Calculated properties

ordered CoSb$_{1.5}$As$_{1.5}$ [R$\bar{3}$, No. 148] by HSE06 -> computed bandgap 0.71 eV
MoTa$_2$As [P4/nmm, No. 129] by r2SCAN+rVV10 -> computed bandgap 0.00 eV
Zn$_2$TlLiO$_4$ [Pmn2$_1$, No. 31] by DD-RSH-CAM with spin-orbit coupling -> offset of the lowest direct gap above the band gap calculated with DD-RSH-CAM 0.00 eV
Sn$_{15}$PdCa$_{16}$O$_{48}$ [R3, No. 146] by B3LYP -> heat of formation -2.33 eV per atom